Calculated properties

HISS gives an O_3≡Si• defect near the SiO2/Si(001) interface (model 2) (2.6 angstroms inside the SiO2 (amorphous) from interface 1) (remark: one site in one model; one charge is only metastable; the same calculation in HSE06 missed its lab check) a transition level above valence band of Si (0/-1) of 1.85 eV.